First-principles data

a learned potential, which relaxed it where DFT didn't run on tetragonal Na2CaTiPt4 (#139) finished: relaxed volume (MLIP only) = 16.65 A^3/atom, E_form (relaxed and evaluated with an ML potential) = -0.297 eV atom⁻¹, MLIP hull distance at the MLIP-optimized geometry = 375 meV atom⁻¹
a learned potential, which relaxed it where DFT didn't run on Li4TiS4 (I41/amd) finished: relaxed volume (MLIP only) = 18.41 A^3/atom, E_form (relaxed and evaluated with an ML potential) = -1.368 eV atom⁻¹, MLIP hull distance at the MLIP-optimized geometry = 162 meV atom⁻¹
the learned potential PET-MAD, at its own relaxed structure and not DFT's run on HfTi4Nb4P (Cmcm) finished: relaxed volume (MLIP only) = 17.34 A^3/atom, E_form (relaxed and evaluated with an ML potential) = -0.351 eV atom⁻¹, MLIP hull distance at the MLIP-optimized geometry = 28 meV atom⁻¹
a learned potential, which relaxed it where DFT didn't run on orthorhombic CsCaFeTeSe2 (#63) finished: relaxed volume (MLIP only) = 34.20 A^3/atom, E_form (relaxed and evaluated with an ML potential) = -1.185 eV atom⁻¹, MLIP hull distance at the MLIP-optimized geometry = 89 meV atom⁻¹
the learned potential PET-MAD, at its own relaxed structure and not DFT's run on PtRhSI5 (P1) finished: relaxed volume (MLIP only) = 32.67 A^3/atom, E_form (relaxed and evaluated with an ML potential) = -0.227 eV atom⁻¹, MLIP hull distance at the MLIP-optimized geometry = 99 meV atom⁻¹
a learned potential, which relaxed it where DFT didn't run on NaCuBF6 (Cm) finished: relaxed volume (MLIP only) = 11.01 A^3/atom, E_form (relaxed and evaluated with an ML potential) = -2.666 eV atom⁻¹, MLIP hull distance at the MLIP-optimized geometry = 90 meV atom⁻¹
a learned potential, which relaxed it where DFT didn't run on monoclinic LiTmF4 (#11) finished: relaxed volume (MLIP only) = 10.84 A^3/atom, E_form (relaxed and evaluated with an ML potential) = -3.968 eV atom⁻¹, MLIP hull distance at the MLIP-optimized geometry = 64 meV atom⁻¹
the learned potential PET-OMat, at its own relaxed structure and not DFT's run on orthorhombic HoPd5Cu2 (#71) finished: relaxed volume (MLIP only) = 15.68 A^3/atom, E_form (relaxed and evaluated with an ML potential) = -0.417 eV atom⁻¹, MLIP hull distance at the MLIP-optimized geometry = 99 meV atom⁻¹
a learned potential, which relaxed it where DFT didn't run on rhombohedral LaBC2N2 (#166) finished: relaxed volume (MLIP only) = 12.12 A^3/atom, E_form (relaxed and evaluated with an ML potential) = -0.190 eV atom⁻¹, MLIP hull distance at the MLIP-optimized geometry = 801 meV atom⁻¹
the learned potential PET-MAD, at its own relaxed structure and not DFT's run on KWON (R-3m) finished: relaxed volume (MLIP only) = 12.22 A^3/atom, E_form (relaxed and evaluated with an ML potential) = -1.168 eV atom⁻¹, MLIP hull distance at the MLIP-optimized geometry = 177 meV atom⁻¹
a learned potential, which relaxed it where DFT didn't run on trigonal KNi3P2 (#164) finished: relaxed volume (MLIP only) = 15.85 A^3/atom, E_form (relaxed and evaluated with an ML potential) = -0.467 eV atom⁻¹, MLIP hull distance at the MLIP-optimized geometry = 57 meV atom⁻¹
a learned potential, which relaxed it where DFT didn't run on ReSiB (Cmcm) finished: relaxed volume (MLIP only) = 12.24 A^3/atom, E_form (relaxed and evaluated with an ML potential) = -0.160 eV atom⁻¹, MLIP hull distance at the MLIP-optimized geometry = 218 meV atom⁻¹
a learned potential, which relaxed it where DFT didn't run on tetragonal AsS2 (#75) finished: relaxed volume (MLIP only) = 34.22 A^3/atom, E_form (relaxed and evaluated with an ML potential) = 0.049 eV atom⁻¹, MLIP hull distance at the MLIP-optimized geometry = 202 meV atom⁻¹
the learned potential PET-MAD, at its own relaxed structure and not DFT's run on tetragonal BaTc2CAs2 (#123) finished: relaxed volume (MLIP only) = 18.92 A^3/atom, E_form (relaxed and evaluated with an ML potential) = -0.433 eV atom⁻¹, MLIP hull distance at the MLIP-optimized geometry = 170 meV atom⁻¹
the learned potential PET-MAD, at its own relaxed structure and not DFT's run on La2BeSb4 (P-4m2) finished: relaxed volume (MLIP only) = 27.40 A^3/atom, E_form (relaxed and evaluated with an ML potential) = -0.900 eV atom⁻¹, MLIP hull distance at the MLIP-optimized geometry = -18 meV atom⁻¹
a learned potential, which relaxed it where DFT didn't run on orthorhombic RuBeSi (#63) finished: relaxed volume (MLIP only) = 11.11 A^3/atom, E_form (relaxed and evaluated with an ML potential) = -0.553 eV atom⁻¹, MLIP hull distance at the MLIP-optimized geometry = 77 meV atom⁻¹
a learned potential, which relaxed it where DFT didn't run on LiSbB2O6 (R-3) finished: relaxed volume (MLIP only) = 9.34 A^3/atom, E_form (relaxed and evaluated with an ML potential) = -2.329 eV atom⁻¹, MLIP hull distance at the MLIP-optimized geometry = 8 meV atom⁻¹
a learned potential, which relaxed it where DFT didn't run on Tl2Hg3S4 (C2/c) finished: relaxed volume (MLIP only) = 24.77 A^3/atom, E_form (relaxed and evaluated with an ML potential) = -0.282 eV atom⁻¹, MLIP hull distance at the MLIP-optimized geometry = -9 meV atom⁻¹
a learned potential, which relaxed it where DFT didn't run on NaTl2Fe3O6 (P1) finished: relaxed volume (MLIP only) = 17.05 A^3/atom, E_form (relaxed and evaluated with an ML potential) = -1.406 eV atom⁻¹, MLIP hull distance at the MLIP-optimized geometry = 85 meV atom⁻¹
the learned potential PET-MAD, at its own relaxed structure and not DFT's run on hexagonal NaPdSe (#194) finished: relaxed volume (MLIP only) = 21.86 A^3/atom, E_form (relaxed and evaluated with an ML potential) = -0.703 eV atom⁻¹, MLIP hull distance at the MLIP-optimized geometry = 96 meV atom⁻¹
a learned potential, which relaxed it where DFT didn't run on trigonal MgFe2As2 (#164) finished: relaxed volume (MLIP only) = 17.29 A^3/atom, E_form (relaxed and evaluated with an ML potential) = -0.195 eV atom⁻¹, MLIP hull distance at the MLIP-optimized geometry = 181 meV atom⁻¹
a learned potential, which relaxed it where DFT didn't run on triclinic B2H2S3 (#2) finished: relaxed volume (MLIP only) = 17.64 A^3/atom, E_form (relaxed and evaluated with an ML potential) = -0.274 eV atom⁻¹, MLIP hull distance at the MLIP-optimized geometry = 154 meV atom⁻¹
a learned potential, which relaxed it where DFT didn't run on hexagonal BaRhPdZn3 (#187) finished: relaxed volume (MLIP only) = 19.08 A^3/atom, E_form (relaxed and evaluated with an ML potential) = -0.446 eV atom⁻¹, MLIP hull distance at the MLIP-optimized geometry = 38 meV atom⁻¹
a learned potential, which relaxed it where DFT didn't run on orthorhombic thallium triiodide (#62) finished: relaxed volume (MLIP only) = 42.91 A^3/atom, E_form (relaxed and evaluated with an ML potential) = -0.276 eV atom⁻¹, MLIP hull distance at the MLIP-optimized geometry = 58 meV atom⁻¹